DFT results

According to SevenNet-l3i5 (machine-learned potential), tetragonal Mn$_{3}$Co$_{4}$Ga (space group P4/mmm) has an enthalpy of formation of -0.07 eV atom⁻¹.
According to DFT-PBEsol, tetragonal BaMgAg (space group P4/nmm) has an enthalpy of formation of -0.20 eV atom⁻¹.
At the MS1 level, B20 RuGe (space group P213) shows an enthalpy of formation of -0.37 eV atom⁻¹.
At the PET-OMat-S (machine-learned potential) level, Ba4AgAu2Bi (space group R3m) (R3m order with 75% unlike pairs) shows an enthalpy of formation of -0.65 eV atom⁻¹.
At the PET-OMat-S (machine-learned potential) level, trigonal VSn$_{3}$S$_{4}$Te$_{4}$ (space group P3m1) (remark: doubtful: it includes the strain energy of another functional's geometry) shows an enthalpy of formation of -0.23 eV atom⁻¹.
According to DFT (r2SCAN), cubic La$_{6}$LuGaO (space group F-43m) has an enthalpy of formation of -0.73 eV atom⁻¹.
According to hybrid DFT (HSE06), orthorhombic YAuOSe (space group Cmme) has an enthalpy of formation of -2.07 eV atom⁻¹.
At the r2SCAN+rVV10 level, monoclinic HfPt$_{2}$S$_{6}$ (space group C2/m) shows an enthalpy of formation of -0.93 eV atom⁻¹.
At the MACE-MPA-0 (machine-learned potential) level, Fe3Co4 (space group R3) shows an enthalpy of formation of 0.04 eV atom⁻¹.
According to RPA@r2SCAN, ψ-Au$_{3}$In$_{2}$ has an enthalpy of formation of -0.15 eV atom⁻¹.
According to hybrid DFT (HSE06), Ba5Sr3Ca2Zn2 (space group I4mm) (I4mm order with 29% unlike pairs) (remark: doubtful: it includes the strain energy of another functional's geometry) has an enthalpy of formation of -0.03 eV atom⁻¹.
According to SCAN+rVV10, tetragonal Ba$_{2}$NiO$_{2}$F$_{2}$ (space group I4/mmm) (remark: doubtful: it includes the strain energy of another functional's geometry) has an enthalpy of formation of -2.90 eV atom⁻¹.
At the MACE-MPA-0 (machine-learned potential) level, Ta3CoNi2Si3 (space group P3m1) shows an enthalpy of formation of -0.17 eV atom⁻¹.
According to DFT (r2SCAN), tetragonal ScPd$_{5}$Sb (space group P4/mmm) has an enthalpy of formation of -0.72 eV atom⁻¹.
At the DFT (r2SCAN) level, tetragonal In$_{3}$Sb$_{2}$As (space group I4/mmm) shows an enthalpy of formation of -0.06 eV atom⁻¹.
At the DFT (r2SCAN) level, rhombohedral In$_{7}$P$_{2}$As$_{4}$Sb (space group R3m) shows an enthalpy of formation of -0.34 eV atom⁻¹.